N on Ge's site with added H near the interface of pseudomorphic Si0.5Ge0.5 on Si(001), depth in Si$_{0.5}$Ge$_{0.5}$ = 3.1 Å, relative to interface 1 by r2SCAN (remark: one site in one model; shallow levels aren't counted; the passivant doesn't stay bonded at the defect) -> equilibrium charge state with E$_F$ = E$_{VBM}$ of Si$_{0.5}$Ge$_{0.5}$ 0.00 e, stable charge state for the Fermi level at the Si$_{0.5}$Ge$_{0.5}$ conduction band minimum -1 e